With r2SCAN meta-GGA, we obtain for YGaSi2O7 (C2, no. 5) a bulk modulus of 162 GPa.
Calculations on YCuBC (P4/nmm, no. 129) with HSE06 hybrid DFT yield a bulk modulus of 135 GPa.
Calculations on HfVN2 (P-6, no. 174) with DFT (PBEsol) yield a bulk modulus of 287 GPa.
Calculations on CaAuZn2Pb (I4mm, no. 107) with MACE-MPA-0 (machine-learned potential) yield a bulk modulus of 39 GPa.
With PET-OMAD-S (machine-learned potential), we obtain for In2Al2N3Sb (C2, no. 5) a bulk modulus of 112 GPa.
With DFT (PBEsol), we obtain for Ca2MgZnGa4Al2 (C222) a bulk modulus of 62 GPa.
Calculations on Ti2N (Pmmn, no. 59) with DFT (PBEsol) yield a bulk modulus of 179 GPa.
Calculations on LuTi2TaO8 (I-4m2, no. 119) with DFT (PBEsol) yield a bulk modulus of 201 GPa.
Calculations on Sr6As3I2Cl (C2/m) with MACE-MPA-0 (machine-learned potential) yield a bulk modulus of 27 GPa.
Calculations on Cs2Ba2BiSb (P-4m2, no. 115) with DFT (PBEsol) yield a bulk modulus of 17 GPa.
With PET-OMat-S (machine-learned potential), we obtain for CoAgGaSe2S (P1) (remark: not the ground state) a bulk modulus of 60 GPa.
With EAM (force field), we obtain for Ta2CoNi3 (R-3m) a bulk modulus of 178 GPa.
Calculations on Mg3ZrAg4 (P4/mmm, no. 123) with HSE06 hybrid DFT yield a bulk modulus of 74 GPa.
Calculations on NbVW2 (F-43m, no. 216) with PET-OMAD-S (machine-learned potential) yield a bulk modulus of 223 GPa.
With PET-OMAD-S (machine-learned potential), we obtain for Mg2CdZnTe4 (I-4) a bulk modulus of 39 GPa.
Calculations on LaHf2Zn (P4/mmm, no. 123) with DFT (PBEsol) yield a bulk modulus of 79 GPa.
With HSEsol, we obtain for NbRuIrCu (Pmmm, no. 47) a bulk modulus of 287 GPa.
Calculations on FeNi3B2 (Fmm2, no. 42) with DFT (PBEsol) (remark: not the ground state) yield a bulk modulus of 268 GPa.
With PET-OMat-S (machine-learned potential), we obtain for Rh3Ga2Al (P4/mmm) a bulk modulus of 180 GPa.
With MACE-MPA-0 (machine-learned potential), we obtain for SrCo2GeP (I4mm, no. 107) a bulk modulus of 71 GPa.
Calculations on Hf2Pt3Al (R-3m) with HSE06 hybrid DFT yield a bulk modulus of 213 GPa.
Calculations on MnFe2ZnN (P4/mmm, no. 123) with PET-OMat-S (machine-learned potential) yield a bulk modulus of 97 GPa.
Calculations on Pd3PtAu2In6 (Immm, no. 71) with PET-OMat-S (machine-learned potential) yield a bulk modulus of 98 GPa.
With DFT (PBEsol), we obtain for MgZnTl2F6 (Fm-3m, no. 225) a bulk modulus of 80 GPa.
Calculations on Mg4CdZnO6 (P2/m, no. 10) with DFT (PBEsol) yield a bulk modulus of 157 GPa.
With DFT (PBEsol), we obtain for Mn4BC (I422, no. 97) a bulk modulus of 351 GPa.
Calculations on PdAlSb (F-43m, no. 216) with HSE06 hybrid DFT yield a bulk modulus of 103 GPa.
With EAM (force field), we obtain for TiAg2 (P4/nmm, no. 129) a bulk modulus of 98 GPa.
Calculations on GaB3AsBi3 (Cm, no. 8) with PET-OMAD-S (machine-learned potential) yield a bulk modulus of 74 GPa.
Calculations on Ag4Zn2Si2Se5S3 (P1, no. 1) with PET-OMAD-S (machine-learned potential) yield a bulk modulus of 60 GPa.
With r2SCAN meta-GGA, we obtain for NiNb2O6 (C2/m, no. 12) a bulk modulus of 122 GPa.
With PET-MAD-S 1.6 (machine-learned potential), we obtain for Ca2Ir2GaSi (P4mm, no. 99) a bulk modulus of 59 GPa.